Task: estimate the r2SCAN result for Co_i in zircon-type ZrSiO4.
Answer: distance from the Co atom to its nearest neighbour, O (charge +3) 1.88 Å, distance from the Co atom to its nearest neighbour, O (charge +1) 1.97 Å, distance from the Co atom to its nearest neighbour, O (charge 0) 1.91 Å, distance from the Co atom to its nearest neighbour, O (charge -1) 1.90 Å and distance from the Co atom to its nearest neighbour, O (charge -3) 1.92 Å

Task: estimate the DD-RSH-CAM result for Ag_i in alpha-Ga2O3 (remark: a lower state may be missing; this method missed its lab check on levels).
Answer: zero phonon line (electron capture at charge +2) 3.28 eV, relaxation energy (electron capture at charge +2) 1.31 eV, mean phonon energy (electron capture at charge +2) 74 meV, lower bound on the Huang Rhys factor (electron capture at charge +2) 17.7, classical barrier to nonradiative capture (electron capture at charge +2) 0.74 eV and emission peak if radiative (electron capture at charge +2) 1.97 eV

Task: estimate the r2SCAN ΔSCF result for a Zn atom (neighbours O at 1.93, 1.97 and 2.03 Å; H at 1.64 Å; nearest metal Zn at 3.12 Å; 1.64 Å from the defect) at an O vacancy holding one H (charge +1; as H on metal; the missing O was bonded to 1 In, 1 Ga and 1 Zn; nearest metals Ga at 1.8 Å, Zn at 1.9 Å, In at 2.3 Å, Ga at 3.2 Å and Ga at 3.5 Å) in amorphous oxide with a metal composition of In:Ga:Zn = 3:2:1 (remark: not checked against measurements; a learned potential made the glass; without the cell's charged background, about 0.2 eV higher per unit of positive charge).
Answer: core-level Zn 2p binding-energy shift (relative to its element's mean in the defect-free film) 0.48 eV

Task: estimate the LAK on r2SCAN geometries result for an H atom (neighbours Zn at 1.63 Å (which has 4 O), Zn at 1.71 Å (3 O); nearest O at 2.51 and 2.55 Å) at interstitial H (charge -1; as H on metal; nearest metals Zn at 1.6 Å, Zn at 1.7 Å, In at 2.8 Å, Zn at 2.8 Å and Zn at 3.3 Å) in amorphous indium-zinc oxide (1:2 In:Zn) (remark: such values missed their lab check, which had only other elements; a learned potential made the glass; usually not the lowest form at this charge).
Answer: quadrupole coupling C_Q of ²H 0.046 MHz and field-gradient asymmetry η 0.80